According to rev-vdW-DF2, iodine ad-atom on a single freestanding sheet of 2H-phase MoS2 has a lowest-energy charge state for a mid-gap Fermi level of 0.00 e.

According to transition-state theory on rev-vdW-DF2//r2SCAN+rVV10, methoxo(methyl)bis(methylcyclopentadienyl)hafnium adsorbed on a full inhibitor layer of (dimethylamino)trimethylsilane (bound by SiMe3(NMe2) + H* → SiC3H9* + C2H7N; 2.5 per nm²), less one molecule per cell, on amorphous HfO2 with 6.7 OH/nm² (in-plane cell area 1.19 nm², pressure of the gas 10 Pa) (remark: not checked against measurements; one patch of a glass that a learned potential made; with estimated vibrations) has a log10 θeq of the intact molecule at 250 °C, neglecting reactions of -6.6.

At the LDA level, O-deficient, Ni-doped monoclinic HfO2 (P21/c), 6.25% of cation sites holding Ni and 3.12% of O sites empty for charge neutrality (stress-free, Hf30Ni2O62 SQS supercell, one configuration) (remark: not checked against measurements) shows a total energy relative to the ferroelectric orthorhombic phase (Pca21) of -52.0 meV per formula unit.

According to HSE06 on r2SCAN geometries, an In atom (neighbours O at 2.06, 2.07, 2.18, 2.22 and 2.27 Å; nearest metal Ga at 3.07 Å; 5.11 Å from the defect) at an O vacancy (charge +1; the missing O was bonded to 1 In, 2 Ga and 1 Zn; nearest metals Ga at 1.9 Å, Ga at 2.1 Å, In at 2.3 Å, Zn at 2.5 Å and Ga at 2.9 Å) in a-InGaZnO4 at a low density of 4.75 g/cm³ (remark: a learned potential made the glass; this form is never the stable one in HSE06) has a spin-up minus spin-down s-electron count in the atomic PAW sphere of 0.005 electrons, a spin-up minus spin-down p occupancy of the atom's PAW sphere of 0.002 electrons and a d-orbital spin population in the atom's PAW sphere of 0.001 electrons.

According to r2SCAN, a Ga atom (bonded to 4 O; 3.19 Å from the defect) at an O vacancy holding one H (charge -1; as H on metal; the missing O was bonded to 1 In, 2 Ga and 1 Zn; nearest metals Ga at 1.7 Å, Ga at 1.7 Å, Zn at 1.9 Å, In at 2.6 Å and Ga at 3.2 Å) in amorphous In-Ga-Zn-O (In:Ga:Zn = 1:3:6) (remark: such values missed their lab check; a learned potential made the glass; metals trap two of the electrons, and in HSE06 such forms are almost never as stable as charge +1) has a gallium-71 quadrupolar coupling C_Q of 9.5 MHz and an asymmetry parameter η of the electric field gradient tensor of 0.75.

According to PBEsol, the band of the O-H stretch of OH bonded to Ru and Si (one mode per cell) at the reacting site after the step O-H* + Ru(EtCp)(dmpd) → O-Ru(EtCp)* + Hdmpd (dmpd = 2,4-dimethylpentadienyl) on Q³ α-cristobalite SiO2(101) surface (4.9 SiOH nm⁻²) (1.6 nm² per periodic cell) (remark: not checked against measurements; the product may have lower forms) has an IR band intensity per simulation cell (electric field along the surface normal) of 7.0 km/mol.

According to r2SCAN+rVV10//rev-vdW-DF2, the decomposition of an adsorbed EtCp ligand to adsorbed cyclo[C(CHCH3)CHCHCHCH] and adsorbed H on Ru(10-11) (remark: the same calculation in rev-vdW-DF2 missed its lab check; the top lies below the separated reactants or products) has a reaction barrier measured from the adsorbed reactant of -0.03 eV.

At the PBEsol level, Ti at the Ru position in B2 RuAl (remark: not checked against measurements) shows a triply degenerate eigenvalue of the elastic dipole tensor (> 0 for dilatation of the crystal) of 6.5 eV.

According to r2SCAN-D4//PBE0-D3(BJ), the gas-phase reaction S(OH)2 → S(OH) + OH (remark: not checked against measurements) has a bond dissociation enthalpy, ΔH_298 of 299.7 kJ mol⁻¹.

According to B3LYP-D4/C-PCM, the second activated complex formed as HF splits the silicon–oxygen bond of Si(OSiH3)2F-OSiH3 (a cluster mimicking SiO2) in aqueous solution (3 further explicit waters, etchant at 1 mol/L, associative path; at this point: Si-O breaks and H transfer) has a silicon–oxygen separation along the bond to the leaving group of 2.279 angstrom and a modulus of the imaginary frequency ωi of 151 cm^-1.

According to transition-state theory on rev-vdW-DF2//r2SCAN+rVV10, the reaction Ge-H* + aniline → Ge-NHPh* + H2 on (2×1)-reconstructed Si0.5Ge0.5(100) with each dimer atom capped by one H (in-plane cell area 1.22 nm², pressure of the gas 10 Pa) (remark: this method missed its lab check on sticking probabilities; from a constrained structure, not a true saddle; one random arrangement of the alloy; with estimated vibrations) has a log10 of the site-normalised net rate (s⁻¹) at 150 °C, parallel reactions not considered of -19.0, a log10 of the site-normalised net rate (s⁻¹) at 250 °C, parallel reactions not considered of -15.5, a log10 of the site-normalised net rate (s⁻¹) at 350 °C, parallel reactions not considered of -13.1 and a log10 of the site-normalised net rate (s⁻¹) at 450 °C, parallel reactions not considered of -11.4.

At the optB88-vdW//rev-vdW-DF2 level, CH3O overlayer on RhAl(110) with both Al and Rh exposed (slab cell with a surface area of 1.01 nm²) (remark: not checked against measurements; the surface itself rearranges; may be far too high, as forms that rebuild the surface were set aside) shows an adsorbate formation energy, averaged over all adsorbates at 11.9/nm², with respect to CH4(g), H2O(g) and H2(g) of 0.58 eV.

At the DD-RSH-CAM level, Hf at the Ta position in B-Ta2O5 [C2/c, No. 15] (remark: spin-orbit coupling matters here, and is left out; less sure for a partly filled d or f shell; this method missed its lab check) shows a (+/0) thermodynamic transition level above the valence band edge of 1.48 eV, a (+/0) thermodynamic transition level below the conduction band edge of 4.17 eV, a (0/−) thermodynamic transition level above the valence band edge of 1.72 eV and a (0/−) thermodynamic transition level below the conduction band edge of 3.94 eV.

According to rev-vdW-DF2 on r2SCAN+rVV10 geometries, the reaction Si-O + NH3 → Si-NH2 + H-O of one molecule with one Si-O bond in OSG network (SiCOH) of composition Si32C16O48H32 whose bridging units are 25% CH2 (attack at the Si of one SiO4 unit, 1.62 Å bond picked for low final-state energy, leaving O shared by 2 Si with a bridging angle of 131°) (remark: the same calculation in r2SCAN+rVV10 missed its lab check on reaction energies; the glass is a bond-switching model) has a ΔEr with respect to the isolated gas molecule and the empty glass host (exothermic if < 0) of 0.12 eV.

According to HSE06 on r2SCAN+rVV10 geometries, non-polar orthorhombic (Pbcn) HfO2 with Sc on 6.25% of the cation sites, compensating vacancies on 1.56% of the O sites and uncompensated vacancies on 3.12% of the O sites (stress-free, one quasi-random Hf30Sc2O61 cell) (remark: not checked against measurements) has a total energy relative to the ferroelectric orthorhombic phase (Pca21) of 34.5 meV per formula unit.

At the r2SCAN level, an In atom (with a share of the trapped electrons; neighbours O at 2.10, 2.19, 2.22 and 2.34 Å; nearest metal In at 2.81 Å; 3.29 Å from the defect) at interstitial H (charge -1; as a hydroxyl; nearest metals In at 2.6 Å, In at 2.7 Å, In at 3.0 Å, In at 3.0 Å and In at 3.1 Å) in amorphous In-Ga-Zn oxide (In:Ga:Zn = 3:1:2) (remark: a learned potential made the glass; the structure isn't a minimum in HSE06; it may ionize in a larger cell; metals trap two of the electrons, and in HSE06 such forms are almost never as stable as charge +1; includes a lasting rearrangement of the glass) shows a change in s-orbital occupation in the atomic sphere relative to the same atom in the defect-free structure of 0.11.

At the RPBE//rev-vdW-DF2 level, the step Mo(CH2CHCH2)* + O* ⟶ CH2CH(CH2)O* + Mo* on the Mo(321) slab (remark: the saddle is only one stage's, and another may be higher; DFT didn't follow the whole path) shows a transition-state energy relative to the separately adsorbed reactants of 2.82 eV.

According to rev-vdW-DF2, cleavage of oxygen from surface-bound HCO, with CH and O both staying adsorbed, on tetragonal MoSi2(112) terminated by silicon (remark: this method missed its lab check) has a reaction barrier measured from the adsorbed reactant of 0.86 eV.

According to RPBE on rescaled r2SCAN geometries, a free-standing 1.07 nm thick (001) film of TiSi2 [Fddd] (with a the shortest axis and c the longest, 5 atomic layers, with 5.1 N atoms/nm² adsorbed in an ordered layer on the top face, 300 K, current along [1-10]) (remark: not checked against measurements) has a ballistic conductance per unit width of 4.81 G₀/nm, an area-normalized ballistic conductance of 0.346 ×10¹⁵ S/m², a Sharvin conductance per unit area relative to the bulk value of 0.565 and an electrical conductivity normalized to the bulk value for the same constant relaxation time of 0.313.

At the r2SCAN+rVV10//rev-vdW-DF2 level, the reaction RhCp(CO)2(g) + 5 O2(g) → Rh(s) + 5 CO2(g) + 2 CO(g) + 5/2 H2(g) (remark: this method missed its lab check, putting depositions too far uphill) shows a ZPE-uncorrected reaction energy (electronic energies only) of -18.52 eV, a reaction free energy at 200 °C with each gas at 1 bar of -20.84 eV, a reaction free energy at 300 °C with each gas at 1 bar of -21.24 eV and a reaction free energy at 400 °C with each gas at 1 bar of -21.65 eV.

According to r2SCAN, AlN (wurtzite), Ca content 12.5% and Ti content 12.5% of cation sites (stress-free, Al36Ca6Ti6N48 SQS supercell, one configuration) has a static k value perpendicular to the c-axis at fixed strain of 9.67 and a static dielectric constant along c at fixed strain of 11.64.

According to r2SCAN+rVV10, wurtzite GaN with 33.3% Gd on the cation sublattice ((0001) layer biaxially strained by -3%, one Ga32Gd16N48 quasirandom cell, no configurational averaging) (remark: this method missed its lab check) has an ε∞ (E ⊥ c) of 6.25 and an ε∞,∥ of 6.34.

At the unimolecular rate theory on PBE0-D3(BJ) level, gaseous Al(CH3)3 (10 Pa in N2 carrier gas at 100 Pa) (remark: the same calculation in ωB97M-V missed its lab check on main-group rates) shows a log10 of an upper bound on the total one-step unimolecular decomposition rate in s⁻¹ at 100 °C of -28.8, a log10 of an upper bound on the total one-step unimolecular decomposition rate in s⁻¹ at 200 °C of -19.0, a log10 of an upper bound on the total one-step unimolecular decomposition rate in s⁻¹ at 300 °C of -12.5, a log10 of an upper bound on the total one-step unimolecular decomposition rate in s⁻¹ at 400 °C of -8.1 and a temperature where the upper bound to the summed rate of one-step unimolecular decomposition pathways equals 0.01 s⁻¹ of 610 °C.

At the RPBE ΔSCF on r2SCAN+rVV10 geometries level, an I atom (bonded to Hf, and to 3 W of the surface; one of 2 alike) of intact adsorbed HfI4 on bare W(110) (coverage 0.88 per nm²) (remark: not checked against measurements; partly dissociated, with a bond stretched by over 18%) shows a ΔBE(I 3d5/2) vs. I bonded to Hf in HfI4(g) (adsorbate-free surface work function Φ added) of -1.03 eV.

At the PBEsol level, antisite disorder in Al3Ni [Pnma] (long-range order parameter 0.75, where 1 is ordered and 0 random) shows a typical Ni–Ni nearest-neighbor distance of 3.05 angstrom, a typical nearest-neighbor distance from Ni to Al of 2.38 angstrom and a typical Al–Al nearest-neighbor distance of 2.67 angstrom.

According to r2SCAN on r2SCAN+rVV10 geometries, a C atom (in C5H9O2; bonded to 3 H and C; one of 2 alike) of reacted acetylacetone (enol) (turned into C5H9O2 (with H from the slab, on Si)) on Si(111) surface with each outermost Si atom capped by one H atom (θ = 0.87 nm⁻²) (remark: other products may be lower) has a Q_Bader of C (ground state) of 0.09 e, a Bader charge of C with the core hole (hole charge included) of -1.08 e and a Bader electron gain ΔN of the adsorbate in response to core ionization (overestimates the transferred charge) of 0.11.

According to RPBE on r2SCAN+rVV10 geometries, P4mm-phase BaTiO3 in bulk form (at -2.2% biaxial strain in its (001) plane) (remark: not checked against measurements) has a calculated band-gap energy of 1.96 eV.

According to LAK on r2SCAN geometries, a Zn atom (bonded to 4 O; 3.62 Å from the defect) at an O vacancy (charge 0; the missing O was bonded to 3 In and 1 Zn; nearest metals In at 1.8 Å, Zn at 1.8 Å, In at 2.5 Å, In at 3.1 Å and Zn at 3.6 Å) in amorphous In-Ga-Zn-O (In:Ga:Zn = 4:2:3) (remark: such values missed their lab check; a learned potential made the glass) has a ⁶⁷Zn quadrupolar coupling constant C_Q of -22.6 MHz.

According to CCSD(T)//ωB97X-D3(BJ), O⁻ production by DEA to gas-phase TaO(NH2)3 with Ta(NH2)3 as the neutral fragment (remark: not checked against measurements) has a thermochemical reaction threshold ΔE(0 K) of 6.99 eV.

At the PBEsol + Boltzmann transport with a constant mean free path level, YPdZn [P-62m, No. 189] (crystal structure from r2SCAN) (remark: the same calculation in r2SCAN missed its lab check; so anisotropic that a polycrystal's value can lie far from the mean) shows an apparent carrier conc. n_Hall at 295 K (from magnitude of avg. RH) of 5.58 ×10²² cm⁻³ and a Hall mobility μH at 295 K per nanometer of mean free path of 0.796 cm²/Vs.

According to PBEsol, the band of the Si-H stretch of SiH3 bonded to Si (the lower in wavenumber of 2 such; one mode per cell) at the reacting site after the step SiH4(g) → SiH3* + H* (at an atom of a step's edge and the lower terrace's nearest (bare Si and bare C); with very narrow terraces) on otherwise H-covered 4H-SiC(000-1) with bilayer steps (2.6 nm² cell) (remark: not checked against measurements; the product may have lower forms) has an IR band intensity per simulation cell (electric field along the surface normal) of 42 km/mol.

At the unimolecular rate theory on ωB97M-V//PBE0-D3(BJ) level, gaseous Al(CH2CHCH2)(N(CH3)2)2 (10 Pa in N2 carrier gas at 100 Pa) (remark: this method missed its lab check on main-group rates) shows a log₁₀ of the overall single-step unimolecular decomposition rate (s⁻¹) at 100 °C of -9.5, a log₁₀ of the overall single-step unimolecular decomposition rate (s⁻¹) at 200 °C of -4.8, a log₁₀ of the overall single-step unimolecular decomposition rate (s⁻¹) at 300 °C of -1.7, a log₁₀ of the overall single-step unimolecular decomposition rate (s⁻¹) at 400 °C of 0.5 and a temperature giving a total first-order rate constant of 0.01 s⁻¹ for one-step unimolecular decomposition of 285 °C.